Computed values

formula, symmetry, theory, remark, enthalpy of mixing ΔH_mix from the I4/mmm end members Ir₃Ni and Ir₃Ru [meV atom⁻¹]
orthorhombic Ir₁₂NiRu₃, Immm, N12, doubtful: it includes the strain energy of another functional's geometry, 4.819